First-principles data

## alpha-quartz-type GaAsO4 (P3121)
HSE06 hybrid DFT results
calculated smallest direct gap: 5.49 eV